First-principles data

Task: estimate the r2SCAN+rVV10 result for AuAsSe [P2$_1$/c, #14].
Answer: monolayer electron affinity 3.89 eV, geometric thickness of one layer (without vdW radii) 1.72 Å, bulk interlayer spacing 4.09 Å and minimum interatomic separation between neighbouring layers 3.40 Å

Q: What does r2SCAN+rVV10 give for UO$_2$Br [Cmcm, #63]?
A: The monolayer electron affinity is 5.75 eV, the geometric thickness of one layer (without vdW radii) is 7.49 Å, the layer strain upon isolation from the bulk is 0.0 %, the bulk interlayer spacing is 10.08 Å and the minimum interatomic separation between neighbouring layers is 3.86 Å.

Q: What does r2SCAN+rVV10 give for PTeS$_3$ [P2$_1$/c, #14]?
A: The monolayer electron affinity is 3.89 eV, the geometric thickness of one layer (without vdW radii) is 4.45 Å, the bulk interlayer spacing is 5.32 Å and the minimum interatomic separation between neighbouring layers is 3.38 Å.

Q: What does r2SCAN+rVV10 give for MnPtSe$_4$ [P2/m, #10]?
A: The monolayer electron affinity is 4.86 eV, the geometric thickness of one layer (without vdW radii) is 2.76 Å, the bulk interlayer spacing is 5.65 Å and the minimum interatomic separation between neighbouring layers is 3.56 Å.

Task: estimate the r2SCAN+rVV10 result for HgP$_2$ [C2/m, #12].
Answer: monolayer electron affinity 4.67 eV, geometric thickness of one layer (without vdW radii) 1.41 Å, bulk interlayer spacing 3.49 Å and minimum interatomic separation between neighbouring layers 3.32 Å

Q: What does r2SCAN+rVV10 give for ThTe3 [P21/m]?
A: The monolayer electron affinity is 4.82 eV, the geometric thickness of one layer (without vdW radii) is 7.04 Å, the bulk interlayer spacing is 10.41 Å and the minimum interatomic separation between neighbouring layers is 4.31 Å.

Task: estimate the r2SCAN+rVV10 result for CaZn$_2$(BO$_3$)$_2$ [P$\bar{3}$, #147].
Answer: monolayer electron affinity 2.05 eV, geometric thickness of one layer (without vdW radii) 3.16 Å, layer strain upon isolation from the bulk 0.0 %, bulk interlayer spacing 5.80 Å and minimum interatomic separation between neighbouring layers 2.68 Å

Task: estimate the r2SCAN+rVV10 result for BiBrCl$_4$ [C2/c, #15].
Answer: monolayer electron affinity 4.81 eV, geometric thickness of one layer (without vdW radii) 6.31 Å, bulk interlayer spacing 9.69 Å and minimum interatomic separation between neighbouring layers 3.50 Å